| compound | space group | measured | method | result |
|---|---|---|---|---|
| AlLa2Sb4 | P-4m2 | - | r²SCAN+rVV10 | R(450 nm) 47 %; R(550 nm) 43 %; R(633 nm) 38 %; R(650 nm) 38 % |
| C4H20N18O2 | P-1 | - | r²SCAN+rVV10 | carbon 2p occupation number per atom 2.1; centroid of the occupied C 2p PDOS (E_VBM = 0) -6.08 eV; hydrogen 1s occupation number per atom 0.5; centroid of the occupied H 1s PDOS (E_VBM = 0) -7.01 eV; oxygen 2p occupation number per atom 5.0; centroid of the occupied O 2p PDOS (E_VBM = 0) -3.26 eV |
| PuGaRb2Br6 | P21/c | - | r²SCAN+U | mean Rb Bader volume 30.2 Å3; mean Ga Bader volume 24.2 Å3; mean Pu Bader volume 21.5 Å3; mean Br Bader volume 43.5 Å3 |
| Au4Sr3As2 | C2/m | - | r²SCAN+rVV10 | N(EF) with SOC 0.20 per eV per atom |
| Cm5O4(SeO3)2Cl3 | C2/m | - | r²SCAN | Vzz(Se) -36.1 ×10²¹ V/m²; quadrupole asymmetry parameter for selenium 0.10 |
| RbCsBr2 | P4/mmm | - | r²SCAN+rVV10 | cesium 5p occupation number per atom 6.0; centroid of the occupied Cs 5p PDOS (E_VBM = 0) -6.77 eV; rubidium 4p occupation number per atom 6.0; centroid of the occupied Rb 4p PDOS (E_VBM = 0) -9.29 eV; bromine 4p occupation number per atom 5.8; centroid of the occupied Br 4p PDOS (E_VBM = 0) -0.65 eV |
| Pt4Cu3Ge | I4/mmm | - | r²SCAN | formation energy per atom -0.27 eV atom⁻¹ |
| Sr3Pt3Ge | C2/m | - | r²SCAN | minimum platinum–germanium bond distance d_min 2.49 Å; minimum Pt–Pt interatomic distance 2.72 Å; minimum strontium–platinum bond distance d_min 3.10 Å; minimum strontium–germanium bond distance d_min 3.19 Å |
| LiCa2InGe2 | Pnma | - | r²SCAN | elastic modulus c11 86.4 GPa; elastic modulus c12 24.1 GPa; elastic modulus c13 20.9 GPa; elastic modulus c22 113 GPa; elastic modulus c23 23.4 GPa; elastic modulus c33 103 GPa |
| Zn2Mg6La | P4/mmm | - | r²SCAN | unscreened Drude ħω_p 5.10 eV; minimum unscreened ħω_p over polarizations 4.68 eV; lowest-energy plasmon 11.39 eV; Q_LSP (−ε′/ε″) at 633 nm 0.70; solar absorptance αs (opaque) 26 %; light transmittance τv of a 10 nm layer 18 % |
| In4Co2Zr5 | Pbam | - | r²SCAN | Fermi-level DOS projected onto Zr 4d orbitals (per eV per Zr atom) 0.44; Fermi-level DOS projected onto Co 3d orbitals (per eV per Co atom) 0.25; Fermi-level DOS projected onto In 5s orbitals (per eV per In atom) 0.012; Fermi-level DOS projected onto In 5p orbitals (per eV per In atom) 0.11 |
| C18H36N8O8S2 | P-1 | - | r²SCAN with spin–orbit coupling | valence-band spin-splitting energy 0.00 meV; valence-band spin-splitting coefficient α 0.00 eV Å; conduction-band spin splitting 0.00 meV; spin-splitting strength α in the conduction band 0.00 eV Å |
| SiS2 | P21/c | - | r²SCAN+rVV10 | in-plane conduction-band effective mass 0.62 m₀; density of states effective mass for electrons 1.3 m₀; NC (300 K) 3.5e+19 cm⁻³; energy separation between the two lowest conduction bands 0.09 eV; hole effective mass 7.2 m₀; in-plane effective mass of holes 6.2 m₀ |
| zinc-blende CoO | - | CoO (Fm-3m): Young's modulus = 191 GPa (polycrystal, 298 K); CoO (cubic, Fm-3m): Poisson's ratio = 0.332 (293 K, polycrystal average from single-crystal data); CoO (phase not stated): density = 6.45 g/cm³ (cubic); CoO (rock salt, Fm-3m): shear modulus = 72.18 GPa (single crystal, 303 K, Hill average from single-crystal constants, ultrasonic pulse), bulk modulus = 179.27 GPa (single crystal, 300 K, isothermal, Hill average, resonance) | r²SCAN+U | shear elastic modulus 37.0 GPa; E 102 GPa; Poisson ratio (ν) 0.38; mass density 5.25 g/cm^3; modulus of hydrostatic compression 144 GPa; universal anisotropy index (5G_V/GR + KV/KR − 6) 2.5 |
| C12H18N8O2 | P-1 | - | r²SCAN+rVV10 | mean C Bader volume 8.4 Å3; mean H Bader volume 4.3 Å3; mean O Bader volume 15.4 Å3; mean N Bader volume 18.0 Å3 |
| AlIr2Mg | Fm-3m | - | r²SCAN | unscreened Drude ħω_p 7.33 eV; lowest-energy plasmon 19.79 eV; solar absorptance αs (opaque) 36 %; light transmittance τv of a 10 nm layer 33 %; absorptive part ε2 of the interband dielectric function averaged from 800 to 2500 nm 5.1 |